Computed values

## amorphous InGaZnO4 of low density (5.53 g/cm³), O atom (of a hydroxyl; neighbours Ga at 2.03 Å (which has 5 O), In at 2.08 Å (4 O); H at 0.981 Å; 0.98 Å from the defect) at interstitial H (charge +1; as a hydroxyl; nearest metals Ga at 2.4 Å, In at 2.7 Å, Ga at 2.8 Å, Zn at 2.9 Å and In at 3.5 Å)
r2SCAN results
remark: not checked against measurements; a learned potential made the glass; without the cell's charged background, about 0.2 eV higher per unit of positive charge; with the core hole its sign may differ
O 1s binding energy shift in the initial-state approximation, relative to the O mean in the pristine film: 1.32 eV
initial-state ΔBE(O 1s) vs. the same atom without the defect: 1.33 eV

## HF adsorbed on hydroxylated monoclinic HfO2(-111), with 2.3 terminal OH and 2.3 bridging OH per nm², coverage 0.76 per nm², intact
r²SCAN+rVV10 results
remark: at best metastable, as a reacted form is lower in r2SCAN+rVV10
slab deformation energy: 0.18 eV
E(adsorbate in adsorbed geometry) − E(relaxed free adsorbate): 0.13 eV
interaction term of the adsorption energy, with adsorbate and surface in their deformed geometries: -1.08 eV
Ec^nl contribution to E_ads: -0.12 eV
ΔZPE of adsorption: 0.06 eV
highest adsorbate harmonic frequency: 2757 cm^-1

## the reaction CH3C(C)CHC(C)CH3* → CH3C(C)CH* + CH3CC* on Ru(0001)
r²SCAN+rVV10//rev-vdW-DF2 results
remark: the same calculation in rev-vdW-DF2 missed its lab check
reaction barrier measured from the adsorbed reactant: 1.51 eV

## single NO molecule on a pristine freestanding hexagonal SiO2 bilayer, in its physisorption well on the way in
HSE06-D3(BJ) on r²SCAN+rVV10 geometries results
total spin moment Ms: 1 μ_B
theoretical E_gap(Γ) for a sheet supercell of 84 atoms: 2.81 eV